DFT results

FrNa2AsS4 (I-42m), +2.25% biaxial strain in the (100) plane, other dimensions held by DFT-r2SCAN (remark: without LO-TO splitting) → highest phonon wavenumber at q = 0 (without LO–TO splitting) 395 1/cm
In2Cu (C2/c) by optB86b-vdW → density of states within about 0.2 eV of the Fermi energy 0.335 states/eV per atom
LaSc2NC2 (P-3m1, #164), at the lattice parameters of LaSc2NO2 by HISS (remark: without LO-TO splitting) → highest phonon wavenumber at q = 0 (without LO–TO splitting) 632 1/cm
HfTiFe10 (C2/m) by PET-OMat-S (machine-learned potential) → ΔEf -0.09 eV per atom
Sr2CoO2Cl2 (I4/mmm) by DFT (LDA) → magnetic moment per atom 0.32 μ_B/atom
Sn4Se2STe (Cmmm, #65) by DFT-HSE06 → cell volume per atom 27.4 A^3/atom
MnCoZn4 (P4/mmm), -2% uniaxial strain along [100] by DFT-r2SCAN (remark: doubtful) → lowest zone-centre optic mode frequency (negative when imaginary) 71.52 1/cm
Ru5Ni (P4/mmm, #123), at the lattice parameters of Fe5Ni by DFT-HSE06 → theoretical energy gap 0.00 eV
vanadium disilicide (P6222, #180), at the lattice parameters of HfSi2 by optB88-vdW → theoretical energy gap 0.00 eV
rocksaline MgMoN2, under uniaxial strain of -1% in the [0001] direction by vdW-DF-C09 → strain energy Es 1.488 meV/atom, uniaxial tensile stress (negative in compression) -4.958 GPa
CdZn3S3Te (P3m1), at 1 GPa by DFT-PBEsol (remark: without LO-TO splitting) → highest phonon wavenumber at q = 0 (without LO–TO splitting) 338 1/cm
cubic hafnium oxide by DFT (LDA) (remark: without LO-TO splitting) → highest phonon wavenumber at q = 0 (without LO–TO splitting) 603 1/cm [measured: HfO2 (monoclinic, P21/c): highest zone-centre phonon = 774 cm⁻¹ (highest Raman-active mode, Raman spectroscopy)]
WRuCoPd (Pmmm, #47) by DFT-PBEsol → cell volume per atom 13.3 A^3/atom
Ca2GeAl (Cmcm) by DFT-r2SCAN → cell volume per atom 23.7 A^3/atom
SrSnBr4 (P2/m, #10) by DFT (LDA) → cell volume per atom 31.4 A^3/atom
MgPt2In (Pmm2, #25) by BLYP → cell volume per atom 18.2 A^3/atom